DFT results

crystal & symmetry & theory & result \\
\hline
Na$_{3}$Cd$_{3}$ReO$_{8}$ & R$\bar{3}$m & HSE06 & calculated minimum direct energy gap 2.91 eV; calculated band gap including spin-orbit coupling 2.78 eV; calculated min. direct gap (incl. SOC) 2.85 eV \\
12R-Cs$_{2}$NaFeF$_{6}$ & - & r²SCAN + spin-orbit coupling & MCA constant -0.045 MJ/m³; MAE -0.049 meV per magnetic atom \\